First-principles data

Crystal; Symmetry; Theory; Result
ZnAg2SiSeTe3; #8; PET-MAD-S 1.6+D3(BJ) (machine-learned potential); "shear modulus (VRH average) 16.91 GPa; Young's modulus (Voigt–Reuss–Hill average) 45.59 GPa; Poisson's ratio (Voigt–Reuss–Hill average) 0.348; longitudinal wave velocity of the polycrystalline aggregate 3.551 km s⁻¹; polycrystalline transverse sound velocity 1.715 km s⁻¹; Debye temperature from elastic wave velocities 189.4 K"
Cu3AgPd2; #139; r2SCAN; bulk modulus 157 GPa